Computed values

Q: What does PET-MAD-S 1.6 (machine-learned potential) give for the (001) facet of Ti$_8$In (space group I4/mmm) (thickness t = 3.9 Å)?
A: The surface formation energy is 1.7 J/m^2.

Task: estimate the HISS result for Hg$_3$S$_2$F$_2$ (space group I2$_1$3).
Answer: calculated largest energy gap near the Fermi level 3.769 eV and calculated HOMO-LUMO gap 3.769 eV

Task: estimate the PBEsol result for the (010) surface of In5N2AsSb2 (space group Cm) (8.0 Å film).
Answer: calculated E$_g$^dir 0.539 eV

Task: estimate the WC result for the (100) facet of NaCaClBr$_2$ (space group Cmcm) (thickness t = 8.2 Å).
Answer: E$_{vac}$ − E$_{VBM}$ 6.2 eV

Task: estimate the r2SCAN-L result for Au on the Pd site (Au$_\text{Pd}$) in MgSc$_4$PdCu$_2$ (space group R-3m) (1/4 substitution) (remark: doubtful: it includes the strain energy of another functional's geometry).
Answer: substitutional energy 0.1 eV

Q: What does PBEsol give for the neutral Au vacancy (V$_\text{Au}$) (site 3 of 4) in PdAu$_9$Ag$_2$ (space group P4/mmm) (pure-element reservoirs, 24-atom supercell)?
A: The defect formation enthalpy ΔH$_f$ is 0.8 eV.

Q: What does r²SCAN give for YScCu$_2$O$_4$ (space group P-3m1)?
A: The effective mass of electrons is 0.94 m0.

Task: estimate the PBEsol result for the (11-20) facet of Zr$_2$TaMoC$_4$ (space group R3m) (thickness t = 6.4 Å).
Answer: work function Φ 3.7 eV

Q: What does TM give for a neutral Hf-on-Zr antisite defect (Hf$_\text{Zr}$) in ordered YHf$_{0.5}$Zr$_{0.5}$N$_2$ (space group P2/m) (64-atom host supercell) (remark: doubtful)?
A: The DOS near E$_F$ (about ±0.4 eV) is 0.266 states/eV per atom.

Q: What does PBEsol give for the (100) facet of Nb$_8$Au (space group I4/mmm) (thickness t = 9.7 Å)?
A: The work function Φ is 3.9 eV.

Q: What does r2SCAN+SOC give for a neutral Y vacancy (next to 3 Mg, 12 Rh and 1 Y) in MgY3Rh8 (space group Cm) (36-atom cell, from the pure elements) (remark: doubtful: it includes the strain energy of another functional's geometry)?
A: The defect formation enthalpy ΔH$_f$ is 3.7 eV.

Task: estimate the PBEsol result for the (100) facet of Co$_2$Pt (space group C2/m) (thickness t = 3.9 Å).
Answer: net magnetic moment μ 1.4 μB/atom